Simulation summary

formula	space group	system	functional	result
lithium zinc nitride	No. 186	-	r2SCAN	calculated Kane energy at the minimum direct band gap 4.64 eV; calculated absorption onset relative to the band gap 0.08 eV
orthorhombic Ca2Si	Pnma	-	r2SCAN+rVV10	calculated Kane energy at the minimum direct band gap 0.00 eV
As8O11	No. 2	-	r2SCAN	calculated Kane energy at the minimum direct band gap 0.04 eV
titanite-type CaGe2O5	C2/c	-	r2SCAN+rVV10	calculated Kane energy at the minimum direct band gap 0.00 eV
Sr2AsCl	No. 141	-	r2SCAN	calculated Kane energy at the minimum direct band gap 1.05 eV; calculated absorption onset relative to the band gap 0.09 eV
Cu6W5S10I6	P1	gap: HSE06, wavelength: 589, thickness: 500	r2SCAN+rVV10	calculated Kane energy at the minimum direct band gap 0.00 eV
KReP2	P63/mmc	-	r2SCAN+rVV10	calculated Kane energy at the minimum direct band gap 1.95 eV
Ti2K12SiS12	No. 114	gap: HSE06, wavelength: 589, thickness: 500	r2SCAN	calculated Kane energy at the minimum direct band gap 0.08 eV